DFT results

* Σ5 (310)[001] symmetric tilt coincidence-site-lattice boundary in CsCl-type RuAl with S occupying the Ru site, substituting on the most open Ru site, one solute atom per 0.84 nm²: DFT (r2SCAN) (remark: not checked against measurements) segregation energy relative to a substitutional site in bulk RuAl (negative = favorable segregation) -2.53 eV